Calculated properties

Task: estimate the r2SCAN result for the Na2BeO2 (10-1) surface (C2/m, No. 12).
Answer: IP 4.28 eV

Task: estimate the r2SCAN result for the orthorhombic perovskite BiInO3 (110) surface (Pna21, No. 33).
Answer: IP 5.65 eV

Task: estimate the r2SCAN result for the WO3 (11-20) surface (P63, No. 173).
Answer: IP 8.46 eV

Task: estimate the r²SCAN+rVV10 result for the Cs2Ag2PaTe4 (010) surface (C222, No. 21).
Answer: IP 2.37 eV

Task: estimate the r²SCAN+rVV10 result for the (001) surface of Cs2BaTiS5 (P21).
Answer: IP 2.87 eV

Task: estimate the r2SCAN result for the La2Re3O9 (0001) surface (P63/m, No. 176).
Answer: IP 4.11 eV

Task: estimate the r²SCAN+rVV10 result for the BiSbCl8 (100) surface (P2, No. 3).
Answer: IP 7.75 eV

Task: estimate the r2SCAN result for the Cu2ZnCr8TiS16 (110) surface (P-4m2, No. 115).
Answer: IP 5.47 eV

Q: What does r2SCAN give for the SmMn2InSi2O10 (100) surface (C2, No. 5) (remark: 4f levels left out)?
A: The IP is 5.88 eV.

Q: What does r²SCAN+rVV10 give for the Cd2TeSe (112) surface (P-4m2, No. 115)?
A: The IP is 5.70 eV.

Task: estimate the r²SCAN+rVV10 result for the ZnReCl6 (0001) surface (P-31c, No. 163).
Answer: IP 6.93 eV

Task: estimate the r2SCAN result for the Sc2BC2F (110) surface (Pnma, No. 62).
Answer: IP 3.88 eV

Q: What does r2SCAN give for the MgSnN2 (120) surface (Pna21, No. 33)?
A: The IP is 4.67 eV.

Q: What does r²SCAN+rVV10 give for the PH4Br (100) surface (P4/nmm, No. 129)?
A: The IP is 6.03 eV.

Task: estimate the r2SCAN result for the Li4HfF8 (111) surface (Pnma, No. 62).
Answer: IP 8.48 eV

Q: What does r²SCAN+rVV10 give for the (10-10) surface of BaIn2BiSb (P-3m1)?
A: The IP is 3.64 eV.

Task: estimate the r²SCAN+U result for the SrLaMnSbO6 (010) surface (Pc, No. 7).
Answer: IP 4.92 eV

Q: What does r2SCAN give for the Li2S (0001) surface (P-3m1, No. 164)?
A: The IP is 4.38 eV.

Task: estimate the r2SCAN result for the SrFeC (100) surface (P21/c, No. 14).
Answer: IP 1.98 eV

Q: What does r²SCAN+rVV10 give for the (100) surface of CdSe (I432)?
A: The IP is 5.83 eV.
In the lab, CdSe (P63mc) shows an ionisation energy of 6.65 eV.

Q: What does r2SCAN give for the NaFeO2 (01-12) surface (R32, No. 155)?
A: The IP is 4.05 eV.

Q: What does r²SCAN+rVV10 give for the AgAsS (100) surface (Pnma, No. 62)?
A: The IP is 4.73 eV.

Q: What does r2SCAN give for the (11-20) surface of ZnGaAsS (R3m)?
A: The IP is 5.53 eV.

Q: What does r2SCAN give for the GeO2 (001) surface (P21/c, No. 14)?
A: The IP is 7.80 eV.

Q: What does r2SCAN give for the Ca2MgMn2O2N2 (100) surface (I4/mmm, No. 139)?
A: The IP is 2.80 eV.

Task: estimate the r2SCAN result for the (132) surface of RbPO3 (Cmcm).
Answer: IP 5.00 eV

Q: What does r2SCAN give for the Na4Ni5O10 (2-21) surface (P-1, No. 2)?
A: The IP is 4.51 eV.

Q: What does r²SCAN+rVV10 give for the CdI2-type NiO2 (0001) surface (without spin polarization)?
A: The IP is 8.48 eV.

Q: What does r2SCAN give for the NaSrP (110) surface (P4/nmm, No. 129)?
A: The IP is 2.95 eV.

Task: estimate the r2SCAN result for the (311) surface of Ba3WO6 (Fm-3m).
Answer: IP 4.25 eV

Q: What does r²SCAN+rVV10 give for the MgTe (01-14) surface (P-3m1, No. 164)?
A: The IP is 3.97 eV.

Q: What does r²SCAN+rVV10 give for the O'-form P2O5 (100) surface?
A: The IP is 9.92 eV.